Simulation summary

gas-phase dissociative electron attachment e⁻ + RuCpMe(CO)2 → RuCp(CO)2 + CH3⁻ by r2SCAN-D4//ωB97X-D3(BJ) (remark: not checked against measurements) => thermochemical onset at 0 K 2.30 eV
single adatom of Ru at a step of type A (square microfacet) on Ru(0001), its edge row having Cu in every third site by PBEsol (remark: the added element's arrangement is assumed) => nearest-neighbor Ru distance at the step foot 2.44 Å, Bader charge at the foot of the step -0.04 e, magnitude of the Hirshfeld spin moment at the step's foot 0.00 Bohr magnetons
the reaction cyclo[CCCCH(O)CHCH]* → CCHCHCH(O)CC* on Mo(321) by harmonic transition-state theory on r2SCAN+rVV10//rev-vdW-DF2 (remark: the same calculation in rev-vdW-DF2 missed its lab check on barriers; the barrier may be too low, as DFT didn't follow the whole path) => 200 °C forward rate constant, log10(k/s⁻¹) 6.0, 300 °C forward rate constant, log10(k/s⁻¹) 7.2, 400 °C forward rate constant, log10(k/s⁻¹) 8.1, log10(k$_{rev}$/s⁻¹) at 300 °C 2.7
the reaction IrCl2* + H* → IrCl* + HCl* on Si-terminated IrSi(011) (axes b < a < c) by r2SCAN+rVV10//rev-vdW-DF2 (remark: the same calculation in rev-vdW-DF2 missed its lab check) => transition-state energy relative to the separately adsorbed reactants 1.30 eV
an isolated pair of neutral K and Ge atoms, lowest electronic state found, the interaction energy over the bare nuclei's repulsion by scalar-relativistic r2SCAN (remark: not checked against measurements) => screening function φ(0.5 Å) 0.0660, screening function φ(0.6 Å) 0.0428, screening function φ(0.7 Å) 0.0296, screening function φ(0.8 Å) 0.0215, screening function φ(0.9 Å) 0.0160, screening function φ(1 Å) 0.0119
surface-hydroxylated α-Al$_{2}$O$_{3}$(0001) with bridge-bonded OH at an areal density of 15.3 nm⁻², band of the bend of OH bonded to two Al (mixed with the bend of OH bonded to two Al and Hf; the lower in wavenumber of 2 such; 3 modes per cell) at the reacting site after the step O-H* + HfI4 → O-HfI3* + HI, 1.4 nm² supercell by r2SCAN+rVV10 (remark: such values missed their lab check in r2SCAN+rVV10; the product may have lower forms) => position of the band's lowest-lying mode in the harmonic approximation 834 1/cm, highest harmonic frequency in the band 845 1/cm
4H-silicon carbide, P$_{C}$-V$_{C}$ associate, 4H polytype, charge +2, spin 1/2, on the quasi-cubic site of C and the quasi-cubic site of C, about C1 symmetry, nucleus: Si with 3 C at 1.83 to 1.87 Å, with the most spin by HSE06 (remark: the isotropic part lacks core polarization) => smallest-magnitude principal value of the ²⁹Si hyperfine tensor -77.7 MHz, ²⁹Si A-tensor principal component of second-largest magnitude -79.6 MHz, ²⁹Si principal hyperfine coupling constant of largest magnitude -146 MHz
O-vacancy defect with 2 added H near the interface of amorphous SiO$_{2}$ on amorphous InGaZnO$_{4}$, model 2, 2.3 Å from interface 1 on the amorphous InGaZnO$_{4}$ side by HISS (remark: one site in one model; the defect moves or rebonds away from this site; an unsure charge correction; a lower structure may be missing; the passivant doesn't stay bonded at the defect; its depth differs with its charge; not checked against measurements) => DFT reaction energy of passivation against H$_{2}$ molecules, E$_{F}$ at mid-gap in amorphous InGaZnO$_{4}$ (negative values exothermic) -3.67 eV
amorphous Si$_{3}$N$_{4}$ with 4.3 NH$_{2}$ and 4.3 NH per 100 Å² of surface, tricarbonyl(trimethylenemethane)ruthenium adsorbed on a full inhibitor layer of 2,2,6,6-tetramethyl-3,5-heptanedione (enol) (bound by Hthd + NH2* → C11H19O2* + NH3; 1.7 per nm²), lateral cell area 1.16 nm², under 10 Pa of gas by transition-state theory on r2SCAN+rVV10 (remark: not checked against measurements; one patch of a glass that a learned potential made; the slab has a lower form; with estimated vibrations) => common logarithm of the fraction of sites occupied by the intact molecule at equilibrium at 250 °C, disregarding reactions -9.4
amorphous In-Zn oxide (In:Zn = 1:3), Zn atom (bonded to 5 O at 1.96 to 2.32 Å), defect-free, quenched sample 4 by HSE06 on r2SCAN geometries (remark: such values missed their lab check; a learned potential made the glass) => ⁶⁷Zn NQCC (C_Q) -23.5 MHz
clean Ag(111), etch step HCl(g) → Cl (on 3 Ag) + H (on 3 Ag) (HCl breaking its H-Cl bond), surface unit cell of 1.15 nm² by RPBE//r2SCAN+rVV10 (remark: not checked against measurements) => energy barrier from the adsorbed state 0.75 eV, transition state energy with respect to the separated reactants 0.84 eV, activation barrier in the reverse direction 0.84 eV, overall activation barrier (maximum energy increase from any state to a subsequent one) 0.84 eV
a-TiO$_{2}$ (4.1 OH/nm²), reaction [C4H9S]* + Hf(NMe2)4 → NMe2* + [C4H9S]Hf(NMe2)3 (Hf(NMe2)4 = tetrakis(dimethylamido)hafnium) at a full inhibitor layer of butanethiol (bound by BuSH + OH* → C4H9S* + H2O; 2.7 per nm²), 1.46 nm² surface unit cell by HSE06-D3(BJ)//r2SCAN+rVV10 (remark: not checked against measurements; one patch of a glass that a learned potential made) => reaction energy including product desorption, relative to the separated reactants 0.25 eV
vapor-phase In(OH)$_{2}$ splitting into neutral In(OH) and OH fragments by r2SCAN-D4//ωB97X-D3(BJ) (remark: not checked against measurements) => bond dissociation energy (BDE) at 0 K 1.87 eV
bare a-InGaZnO$_{4}$ surface, Cl atom (bonded to Zr, and to Zn of the surface) of intact adsorbed ZrCl4, surface concentration Γ = 0.86 nm⁻² by HSE06 ΔSCF on r2SCAN+rVV10 geometries (remark: its lab check passed, but had no case like this; one small patch, and a learned potential made the glass) => Cl 2p3/2 XPS peak position on a binding-energy scale zeroed at the adsorbate-free surface's vacuum level and calibrated with one measured line 205.03 eV
gas-phase ion-pair formation e⁻ + CF2=CFCH=CH2 → CH2CCFCF2⁺ + H⁻ + e⁻, parent molecule: 1,1,2-trifluoro-1,3-butadiene by B2GP-PLYP-D3(BJ)//ωB97X-D3(BJ) (remark: not checked against measurements) => thermochemical onset at 0 K 11.40 eV
MoP in P-6m2, free-standing 1.75 nm thick (0001) film, 11 atomic layers, both faces Mo-terminated, with 5.5 N atoms/nm² adsorbed in an ordered layer on the top face by r2SCAN => z(N) − z(highest film atom) 0.95 Å, d$_{min}$(N_ads–Mo) 1.94 Å
the reaction SiClOC(CH3)(CHC(CH3)(O))* → SiOC(CH3)(CHC(CH3)(O))* + Cl* on Ni/Si-terminated NiSi(010) (axes b < a < c) by rev-vdW-DF2 => breaking Si-Cl bond distance at the TS 2.53 Å, ν‡ (magnitude of the imaginary frequency, fixed slab) 30 1/cm, total net Bader charge of the adsorbed species in the TS geometry -1.57 e, E$_{ZPE}$(TS) − E$_{ZPE}$(IS) -0.01 eV
hafnium nitride in #225, randomly distributed N vacancies, concentration 12% on the nitrogen sublattice, 5.8 per 100 sites overall by r2SCAN on PBEsol geometries => g(E$_{F}$), electronic density of states per atom at the Fermi level 0.31 states/(eV atom)
dissociative ionization of gaseous HfH$_{3}$Cl into HfH$_{2}$Cl + H⁺ + 2 e⁻ by electron impact by B2GP-PLYP-D3(BJ)//ωB97X-D3(BJ) (remark: not checked against measurements) => thermochemical onset at 0 K 16.85 eV
Ir self-diffusion along the coherent interface of Ir(111) with Ru(0001), matched at 1:1 surface cells, rotated by 0°, Ru strained by 0.5% and 0.5% by PBEsol (remark: the same calculation in r2SCAN missed its lab check; an idealized interface) => Ir monovacancy formation energy 1.93 eV
amorphous In-Ga-Zn oxide (In:Ga:Zn = 1:3:6), O atom (bonded to 1 In, 1 Ga and 1 Zn; 3.67 Å from the defect) at interstitial H (charge -1; as a hydroxyl; nearest metals Ga at 2.3 Å, Zn at 2.4 Å, Zn at 2.5 Å, Zn at 2.6 Å and Zn at 2.6 Å) by HSE06 on r2SCAN geometries (remark: such values missed their lab check; a learned potential made the glass; metals trap two of the electrons, and in HSE06 such forms are almost never as stable as charge +1; includes a lasting rearrangement of the glass) => nuclear quadrupole coupling constant C_Q of ¹⁷O 4.71 MHz
rutile GeO2 in P42/mnm, B on Ge's site by r2SCAN with HSE06 band edges + a polaron self-interaction correction (remark: this method missed its lab check on levels) => ZPL of the conduction-band-to-defect transition (initial charge state 0) 2.36 eV, Franck–Condon shift for electron capture at charge 0 1.10 eV, avg. phonon energy (e⁻ capture at q = 0) 67 meV, Huang–Rhys factor S (lower bound, electron capture, q = 0) 16.3, classical electron capture barrier for charge state 0 0.37 eV, PL FWHM (300 K, electron capture, initial charge 0) 0.69 eV
gaseous CHF2OCH3, name: difluoromethyl methyl ether by CCSD(T)//ωB97X-D3(BJ) => IP_vert 11.91 eV, adiabatic ionization energy (AIE) 11.15 eV
gaseous AlHMe, name: hydrido(methyl)aluminium by r2SCAN-D4//ωB97X-D3(BJ) => adiabatic ionization energy (AIE) 6.74 eV